| Compound | Symmetry | Method | ΔE_f [eV per atom] |
|---|---|---|---|
| orthorhombic CsTaTe3 | Cmc21 | r²SCAN | -0.8 |
| monoclinic ReNF | P21/c | r²SCAN | -1.0 |
| tetragonal K2ZnO2 | I4/mmm | GGA-PBE | -1.3 |
| KCuMn2O6 | Cmcm | r²SCAN+U | -1.7 |